The (010) surface of Ni2Ge (Pnma) (7.6 Å film) was studied in PBEsol, where its work function equals 4.90 eV.